Crystal; Space group; System; Method; Remark; Result
Bi2Sr4O; P2_1/m; electron transport; HSE06 + spin-orbit coupling; -; "Seebeck coefficient at 300 K (doping 1e+18 per cm³) -152 μV/K; Seebeck coefficient at 300 K (doping 1e+19 per cm³) -60 μV/K; Seebeck coefficient at 300 K (doping 1e+20 per cm³) -28 μV/K"
HgCdTeS; R3m; holes; r²SCAN + spin-orbit coupling; The undoped crystal's own electrons and holes change the coefficient by 10 μV/K or more up to 10¹⁹ per cm³ at 300 K, up to 10¹⁹ at 600 K and up to 10²⁰ at 900 K, and the second set's often at heavier doping and lower temperature too. Those values, of which some even have their sign reversed, hang on the gap, and on giving electrons and holes the same relaxation time. r2SCAN can close a real gap. HSE06 gives these bands a gap of 0.04 eV; "Seebeck coefficient at 300 K (doping 1e+18 per cm³) 46 μV/K; Seebeck coefficient at 300 K (doping 1e+19 per cm³) 144 μV/K; Seebeck coefficient at 300 K (doping 1e+20 per cm³) 64 μV/K; Seebeck coefficient at 300 K (doping 1e+21 per cm³) 22 μV/K"
KHCO3; P21/c; holes; r²SCAN + spin-orbit coupling; The holes are so heavy that they may hop rather than move in bands, which the calculation assumes; "Seebeck coefficient at 300 K (doping 1e+18 per cm³) 714 μV/K; Seebeck coefficient at 300 K (doping 1e+19 per cm³) 515 μV/K; Seebeck coefficient at 300 K (doping 1e+20 per cm³) 318 μV/K; Seebeck coefficient at 300 K (doping 1e+21 per cm³) 129 μV/K"
lanthanum zirconium oxide (La2Zr2O7); Cmc2_1; holes; r²SCAN + spin-orbit coupling; The holes are so heavy that they may hop rather than move in bands, which the calculation assumes; "Seebeck coefficient at 300 K (doping 1e+18 per cm³) 741 μV/K; Seebeck coefficient at 300 K (doping 1e+19 per cm³) 543 μV/K; Seebeck coefficient at 300 K (doping 1e+20 per cm³) 346 μV/K; Seebeck coefficient at 300 K (doping 1e+21 per cm³) 159 μV/K"